DFT results

[r2SCAN+rVV10] AuS (C2/m, no. 12): monolayer electron affinity = 4.78 eV, monolayer thickness t (top to bottom atomic plane) = 2.43 Å, interlayer distance in the bulk crystal = 3.97 Å, closest interlayer contact distance = 3.46 Å
[r2SCAN+rVV10] CsTmSiS4 (P212121), (011) surface, ending in S (out of 3 S) over half a plane of Tm, S, Si, 2 S (out of 3 S) and Cs: E_surf = 0.4 J m-2
[DD-RSH-CAM] 3R-S2W (R3m, no. 160), W interstitial (remark: further charges may be stable): (2+/1+) double donor level above the valence band = 0.49 eV, (2+/1+) double donor level below the conduction band = 1.15 eV, (1+/0) donor level above the valence band = 1.08 eV, (1+/0) donor level below the conduction band = 0.55 eV
[r2SCAN with HSE06 band edges] Cu2S3SiTeZn (Cm, no. 8), Si vacancy (remark: further charges may be stable): (2+/1+) double donor level above the valence band = 0.27 eV, (2+/1+) double donor level below the conduction band = 1.57 eV
[HSE06 hybrid DFT] B-O5Ta2 (C2/c, no. 15), Al interstitial: emission bandwidth at 300 K for hole capture by a center of charge +2 = 0.65 eV
[r2SCAN with HSE06 band edges] Li2O2 (P-62m), Cl on O's site, site 2e at 0 0 0.31, in equilibrium with the phases into which the crystal would decompose: defect formation energy with E_F halfway between the VBM and CBM = 2.38 eV
[r2SCAN+rVV10] (100) Pa3Sb4 surface (I-43d, no. 220), top layer half a layer of Pa, then 2 Sb: E_surf = 1.2 J m-2
[r2SCAN+U] Ba2CrNbO6 (P6_3/mmc, no. 194): formation energy = -3.1 eV per atom